Simulation summary

r2SCAN+rVV10 run on AlN(0001) with 75% F coverage relative to the top-layer Al sites, surface Al atom (bonded to 3 N and F; 1.8 Å below the adsorbate-free surface's top heavy atom) beside intact adsorbed EtSH, coverage 1.00 × 10¹⁴ cm⁻² (remark: the slab has an unscreened polarization field; a bond of the surface opens) finished: minimum Al–N bond length = 1.86 Å, maximum bond distance r_max(Al–N) = 1.91 Å, bond distance R(Al–F) = 1.92 Å